| Crystal | Symmetry | Method | Calculated smallest valence-to-conduction band separation at the same k-point [eV] | Calculated band-gap energy (incl. SOC) [eV] |
|---|---|---|---|---|
| C7H14Br2O3 | Pmn2_1 | hybrid DFT (HSE06) | 5.98 | 5.69 |
| Tl3Hg2ZnF9 | P-3m1 | DFT (r2SCAN) | 2.89 | 2.72 |